Computed values

BiScSb2Se2Te4 (Pm, #6) | PBEsol (remark: doubtful: it includes the strain energy of another functional's geometry) | E_mix (ref. BiSb3Se2Te4 and BiSc3Se2Te4, both P1): -13.39 meV per atom